Simulation summary

| Formula | Symmetry | Functional | Result | experiment |
|---|---|---|---|---|
| Na5Ni5Al8O24 | Amm2 | r2SCAN meta-GGA | shear elastic modulus 50 GPa; Young's modulus (Y) 130 GPa | - |
| cesium monoantimonide | P212121, #19 | HSE06 hybrid DFT | calculated direct band gap 1.12 eV | band gap 0.8 eV |
| CaF2-type platinum dialuminide | - | r2SCAN meta-GGA | ρ_calc 8.04 g/cm³; ΔE vs. competing phases -30 meV per atom; cohesive energy per atom 5.25 eV atom⁻¹; density of states at the Fermi energy 0.38 per eV per atom | density 7.963 g/cm³ (X-ray) |
| SrYGaTe4 | C2/m | r2SCAN meta-GGA | ΔHf -1.30 eV atom⁻¹ | - |